DFT results

| crystal | case | method | remark | log₁₀ of the second-order rate constant (cm³ molecule⁻¹ s⁻¹) in the infinite-pressure limit at 100 °C | log₁₀ of the second-order rate constant (cm³ molecule⁻¹ s⁻¹) in the infinite-pressure limit at 200 °C | log₁₀ of the second-order rate constant (cm³ molecule⁻¹ s⁻¹) in the infinite-pressure limit at 300 °C | log₁₀ of the second-order rate constant (cm³ molecule⁻¹ s⁻¹) in the infinite-pressure limit at 400 °C |
|---|---|---|---|---|---|---|---|
| gas-phase oxidative addition Ir(hfac)(CO) + CH₃OH → IrH(CH₃O)(hfac)(CO) | hfac: hexafluoroacetylacetonate | transition-state theory with Eckart tunneling on r2SCAN-D4//ωB97X-D3(BJ) | the same calculation in ωB97M-V missed its lab check on rates; overstated, as the saddle lies below the reactants; may be far slower at low pressure | -9.4 | -9.3 | -9.3 | -9.4 |
| the gas-phase insertion VOCl3 + SiCl2 → VO(SiCl3)Cl2 | - | transition-state theory with Eckart tunneling on ωB97M-V//ωB97X-D3(BJ) | this method missed its lab check on rates; part of the path wasn't followed, so the barrier may be higher; overstated, as the saddle lies below the reactants; may be far slower at low pressure | -15.0 | -15.0 | -14.9 | -14.8 |
| bimolecular gas-phase exchange TiH₂F₂ + SiH₄ → TiH₃F + SiH₃F | - | transition-state theory with Eckart tunneling on r2SCAN-D4//ωB97X-D3(BJ) | not checked against measurements | -25.9 | -22.7 | -20.8 | -19.5 |
| the gas-phase protolysis Ir(Me-amd)(CO)2 + HCOOH → Ir(HCOO)(CO)2 + HMe-amd | HMe-amd: N,N'-dimethylacetamidine, Me-amd: N,N'-dimethylacetamidinate | transition-state theory with Eckart tunneling on ωB97M-V//ωB97X-D3(BJ) | this method missed its lab check on rates | -18.8 | -18.2 | -17.7 | -17.3 |